Crystal, Method, Remark, Result
isolated Mo adatom on W(110) whose top layer contains Mn at a fraction of 1/4, transition-state theory on PBEsol, not checked against measurements; the added element's arrangement is assumed, hopping rate per path in the easiest direction at 25 °C 1.2e-11 s⁻¹; hopping rate per path in the easiest direction at 100 °C 5.9e-07 s⁻¹; hopping rate per path in the easiest direction at 250 °C 0.13 s⁻¹; hopping rate per path in the easiest direction at 400 °C 110 s⁻¹
a single Cu adatom on bare InP(110), transition-state theory on HSE06//r2SCAN+rVV10 with r2SCAN+rVV10's prefactor, "the same calculation in r2SCAN+rVV10 missed its lab check on barriers; the prefactor is assumed, and may be tenfold off", hopping rate per path in the easiest direction at 25 °C 42000 s⁻¹; hopping rate per path in the easiest direction at 100 °C 1.4e+06 s⁻¹; hopping rate per path in the easiest direction at 250 °C 8.1e+07 s⁻¹; hopping rate per path in the easiest direction at 400 °C 7.6e+08 s⁻¹
single adsorbed ruthenium atom on a pseudomorphic ruthenium double layer supported on Cu(111), transition-state theory on r2SCAN+rVV10, "not checked against measurements; the adatom is partly embedded, or the surface buckles under it; probably depends on the cell's size; functionals disagree on its spin; the slab's magnetism may be an artefact; the added element's arrangement is assumed; the prefactor is assumed, and may be tenfold off", hopping rate per path in the easiest direction at 25 °C 480000 s⁻¹; hopping rate per path in the easiest direction at 100 °C 1.6e+07 s⁻¹; hopping rate per path in the easiest direction at 250 °C 9.6e+08 s⁻¹; hopping rate per path in the easiest direction at 400 °C 9.9e+09 s⁻¹
single Rh adatom on a pseudomorphic Rh monolayer on Ir(111), transition-state theory on PBEsol with r2SCAN+rVV10's prefactor, not checked against measurements; functionals disagree on its spin; the added element's arrangement is assumed, hopping rate per path in the easiest direction at 25 °C 3.8e+09 s⁻¹; hopping rate per path in the easiest direction at 100 °C 1.3e+10 s⁻¹; hopping rate per path in the easiest direction at 250 °C 5.8e+10 s⁻¹
one Rh atom adsorbed on Si(111) with each topmost Si atom capped by a single H, transition-state theory on HSE06//r2SCAN+rVV10 with r2SCAN+rVV10's prefactor, "the same calculation in r2SCAN+rVV10 missed its lab check on barriers; it lies within the top layers, so is no ordinary adatom; may depend on the cell and k-mesh", hopping rate per path in the easiest direction at 25 °C 0.0032 s⁻¹; hopping rate per path in the easiest direction at 100 °C 3.6 s⁻¹; hopping rate per path in the easiest direction at 250 °C 11000 s⁻¹; hopping rate per path in the easiest direction at 400 °C 900000 s⁻¹
isolated Al adatom on single-layer MoS2, transition-state theory on rev-vdW-DF2 with r2SCAN+rVV10's prefactor, the same calculation in r2SCAN+rVV10 missed its lab check on barriers, hopping rate per path in the easiest direction at 25 °C 4.1e+09 s⁻¹; hopping rate per path in the easiest direction at 100 °C 1.7e+10 s⁻¹; hopping rate per path in the easiest direction at 250 °C 9.1e+10 s⁻¹; hopping rate per path in the easiest direction at 400 °C 2.3e+11 s⁻¹
Ag_1 on Ti(0001), transition-state theory on PBEsol, "the same calculation in r2SCAN+rVV10 missed its lab check on barriers; the program warned about an electronic state; only a scale, as the barrier is under 3 kT", hopping rate per path in the easiest direction at 25 °C 3e+11 s⁻¹; hopping rate per path in the easiest direction at 100 °C 4.2e+11 s⁻¹; hopping rate per path in the easiest direction at 250 °C 6.2e+11 s⁻¹; hopping rate per path in the easiest direction at 400 °C 7.7e+11 s⁻¹
single tungsten adatom on a bare AlN(10-10) surface, transition-state theory on HSE06//r2SCAN+rVV10 with r2SCAN+rVV10's prefactor, the same calculation in r2SCAN+rVV10 missed its lab check on barriers; assumes that the spin changes freely along the path, hopping rate per path in the easiest direction at 25 °C 3.5e+07 s⁻¹; hopping rate per path in the easiest direction at 100 °C 3.5e+08 s⁻¹; hopping rate per path in the easiest direction at 250 °C 4.9e+09 s⁻¹; hopping rate per path in the easiest direction at 400 °C 2.1e+10 s⁻¹
single Ru adatom on 1 ML pseudomorphic Ti/Ta(110), transition-state theory on r2SCAN+rVV10 with PBEsol's prefactor, not checked against measurements; the added element's arrangement is assumed, hopping rate per path in the easiest direction at 25 °C 2500 s⁻¹; hopping rate per path in the easiest direction at 100 °C 140000 s⁻¹; hopping rate per path in the easiest direction at 250 °C 1.5e+07 s⁻¹; hopping rate per path in the easiest direction at 400 °C 1.9e+08 s⁻¹
Ru_1 on Rh(100), transition-state theory on RPBE with r2SCAN+rVV10's prefactor, the same calculation in r2SCAN+rVV10 missed its lab check on barriers; functionals disagree on its spin, hopping rate per path in the easiest direction at 25 °C 0.00047 s⁻¹; hopping rate per path in the easiest direction at 100 °C 0.68 s⁻¹; hopping rate per path in the easiest direction at 250 °C 2800 s⁻¹; hopping rate per path in the easiest direction at 400 °C 280000 s⁻¹
single Mo adatom atop a coherently strained W monolayer on Mo(110), transition-state theory on RPBE with r2SCAN+rVV10's prefactor, not checked against measurements; the added element's arrangement is assumed, hopping rate per path in the easiest direction at 25 °C 0.66 s⁻¹; hopping rate per path in the easiest direction at 100 °C 210 s⁻¹; hopping rate per path in the easiest direction at 250 °C 150000 s⁻¹; hopping rate per path in the easiest direction at 400 °C 5.8e+06 s⁻¹
a single Ru adatom on Os(0001), transition-state theory on PBEsol with r2SCAN+rVV10's prefactor, the same calculation in r2SCAN+rVV10 missed its lab check on barriers; functionals disagree on its spin, hopping rate per path in the easiest direction at 25 °C 23 s⁻¹; hopping rate per path in the easiest direction at 100 °C 4000 s⁻¹; hopping rate per path in the easiest direction at 250 °C 1.4e+06 s⁻¹; hopping rate per path in the easiest direction at 400 °C 3.6e+07 s⁻¹
a single Cu adatom on Ag(111), transition-state theory on PBEsol with r2SCAN+rVV10's prefactor, "the same calculation in r2SCAN+rVV10 missed its lab check on barriers; only a scale, as the barrier is under 3 kT", hopping rate per path in the easiest direction at 100 °C 1.3e+11 s⁻¹; hopping rate per path in the easiest direction at 250 °C 2.9e+11 s⁻¹; hopping rate per path in the easiest direction at 400 °C 4.5e+11 s⁻¹
isolated Mo adatom on Ru(0001) whose top layer contains Ta at a fraction of 1/4, transition-state theory on r2SCAN+rVV10, not checked against measurements; the added element's arrangement is assumed, hopping rate per path in the easiest direction at 25 °C 3.2e-13 s⁻¹; hopping rate per path in the easiest direction at 100 °C 3.4e-08 s⁻¹; hopping rate per path in the easiest direction at 250 °C 0.019 s⁻¹; hopping rate per path in the easiest direction at 400 °C 28 s⁻¹
S_1 on Pt(111), transition-state theory on RPBE with r2SCAN+rVV10's prefactor, the same calculation in r2SCAN+rVV10 missed its lab check on barriers, hopping rate per path in the easiest direction at 25 °C 16 s⁻¹; hopping rate per path in the easiest direction at 100 °C 3600 s⁻¹; hopping rate per path in the easiest direction at 250 °C 1.7e+06 s⁻¹; hopping rate per path in the easiest direction at 400 °C 5e+07 s⁻¹
a single Pt adatom on Al(111), transition-state theory on RPBE with r2SCAN+rVV10's prefactor, "the same calculation in r2SCAN+rVV10 missed its lab check on barriers; only a scale, as the barrier is under 3 kT", hopping rate per path in the easiest direction at 250 °C 2.6e+11 s⁻¹; hopping rate per path in the easiest direction at 400 °C 4.2e+11 s⁻¹
isolated Mo adatom on clean Ta-terminated θ-TaN(0001), transition-state theory on r2SCAN+rVV10 with rev-vdW-DF2's prefactor, this method missed its lab check on barriers; the program warned about an electronic state; the slab's magnetism may be an artefact, hopping rate per path in the easiest direction at 25 °C 1.6e+07 s⁻¹; hopping rate per path in the easiest direction at 100 °C 1.7e+08 s⁻¹; hopping rate per path in the easiest direction at 250 °C 2.6e+09 s⁻¹; hopping rate per path in the easiest direction at 400 °C 1.2e+10 s⁻¹
"a single Pt adatom on bare NiSi(010), in the setting Pnma, whose b is the shortest axis", transition-state theory on RPBE with r2SCAN+rVV10's prefactor, "the same calculation in r2SCAN+rVV10 missed its lab check on barriers; probably depends on the cell's size; the thin slab distorts; the surface is metastable, as it has a lower form", hopping rate per path in the easiest direction at 25 °C 1900 s⁻¹; hopping rate per path in the easiest direction at 100 °C 140000 s⁻¹; hopping rate per path in the easiest direction at 250 °C 1.7e+07 s⁻¹; hopping rate per path in the easiest direction at 400 °C 2.6e+08 s⁻¹
"single Cu adatom on diamond(111), with one H on each top C atom", transition-state theory on PBEsol with r2SCAN+rVV10's prefactor, "the same calculation in r2SCAN+rVV10 missed its lab check on barriers; a lower site between the capping atoms may have been missed; only a scale, as the barrier is under 3 kT", hopping rate per path in the easiest direction at 25 °C 5.8e+11 s⁻¹; hopping rate per path in the easiest direction at 100 °C 6.3e+11 s⁻¹; hopping rate per path in the easiest direction at 250 °C 7e+11 s⁻¹; hopping rate per path in the easiest direction at 400 °C 7.5e+11 s⁻¹
single Au atom adsorbed on TiN(111) with a monolayer of NH in the positions the next N layer would occupy, transition-state theory on RPBE with r2SCAN+rVV10's prefactor, "the same calculation in r2SCAN+rVV10 missed its lab check on barriers; an idealized termination; only a scale, as the barrier is under 3 kT", hopping rate per path in the easiest direction at 25 °C 3.6e+11 s⁻¹; hopping rate per path in the easiest direction at 100 °C 4e+11 s⁻¹; hopping rate per path in the easiest direction at 250 °C 4.4e+11 s⁻¹; hopping rate per path in the easiest direction at 400 °C 4.7e+11 s⁻¹
isolated Mo adatom on Co(0001) whose top layer contains Si at a fraction of 1/4, transition-state theory on r2SCAN+rVV10 with RPBE's prefactor, "not checked against measurements; the added element's arrangement is assumed; only a scale, as the barrier is under 3 kT", hopping rate per path in the easiest direction at 400 °C 2.6e+11 s⁻¹
a single Ru adatom on Nb(100), transition-state theory on RPBE with r2SCAN+rVV10's prefactor, the same calculation in r2SCAN+rVV10 missed its lab check on barriers, hopping rate per path in the easiest direction at 25 °C 2.9e-13 s⁻¹; hopping rate per path in the easiest direction at 100 °C 3.2e-08 s⁻¹; hopping rate per path in the easiest direction at 250 °C 0.018 s⁻¹; hopping rate per path in the easiest direction at 400 °C 28 s⁻¹
a single Pd adatom on Pd(100), transition-state theory on RPBE with PBEsol's prefactor, the same calculation in r2SCAN+rVV10 missed its lab check on barriers; the slab's magnetism may be an artefact, hopping rate per path in the easiest direction at 25 °C 21 s⁻¹; hopping rate per path in the easiest direction at 100 °C 3600 s⁻¹; hopping rate per path in the easiest direction at 250 °C 1.3e+06 s⁻¹; hopping rate per path in the easiest direction at 400 °C 3.3e+07 s⁻¹
isolated Ni adatom on single-layer WSe2, transition-state theory on PBEsol with r2SCAN+rVV10's prefactor, the same calculation in r2SCAN+rVV10 missed its lab check on barriers, hopping rate per path in the easiest direction at 25 °C 1.6e-05 s⁻¹; hopping rate per path in the easiest direction at 100 °C 0.055 s⁻¹; hopping rate per path in the easiest direction at 250 °C 580 s⁻¹; hopping rate per path in the easiest direction at 400 °C 99000 s⁻¹